Calculated properties

DFT (PBEsol) predicts that CsRbCd2P2 (P-3m1) has a formation energy of -0.34 eV/atom.
MACE-MPA-0 (machine-learned potential) gives orthorhombic lanthanum gallate (Pnma) a formation energy of -2.84 eV/atom.
MS0 gives tetragonal As1 Bi1 Ga2 (I-42d) a formation energy of -0.14 eV/atom.
BEEF-vdW predicts that Nb3W3PtAl (R3) has a formation energy of -0.14 eV/atom.
SevenNet-l3i5 (machine-learned potential) gives orthorhombic Co2 Mo1 Si3 Ti3 (Amm2) a formation energy of -0.78 eV/atom.
In the lab, Bi2 Se2 Te1 (R-3m) shows a formation enthalpy of -128 kJ/mol. DFT (PBEsol) gives orthorhombic Bi2 Se2 Te1 (Immm) a formation energy of -0.23 eV/atom.
HSE06 hybrid DFT predicts that triclinic Cd1 O2 Zn3 Zr8 (P1) has a formation energy of -0.92 eV/atom.
DFT (PBEsol) gives monoclinic Cu2 Hf1 Pt2 Zr7 (Cm) a formation energy of -0.43 eV/atom.
PET-OMat-S (machine-learned potential) gives Ta4CoIr5Al6 (I-42m) a formation energy of -0.47 eV/atom.
PET-OMat-S (machine-learned potential) predicts that monoclinic Al8 Ce1 Pd2 (C2/m) has a formation energy of -0.54 eV/atom.
r2SCAN+rVV10 predicts that triclinic ordered SiSe₀.₇₅S₀.₂₅ (P1) has a formation energy of -0.38 eV/atom.
PBEsol+D3 predicts that hexagonal Na1 P1 Rb2 (P6₃/mmc) (remark: doubtful: it includes the strain energy of another functional's geometry) has a formation energy of -0.27 eV/atom.